r2SCAN predicts that an O atom (neighbours Zn at 1.95 Å (which has 4 O), In at 2.08 Å (5 O), In at 2.08 Å (5 O); 3.44 Å from the defect) at an O vacancy with one H 3.2 Å away (charge 0; as H on metal; the missing O was bonded to 3 In and 1 Ga; the metals nearest to the vacant site are In at 1.9 Å, Zn at 2.1 Å, In at 2.3 Å, Ga at 3.0 Å and Ga at 3.5 Å) in low-density amorphous InGaZnO4 (5.53 g/cm³) (remark: a learned potential made the glass; this form is never the stable one in HSE06) has a local s spin magnetization inside the PAW sphere of 0.006 electrons and a p spin population ρ_p inside the atom's PAW sphere of 0.052 electrons.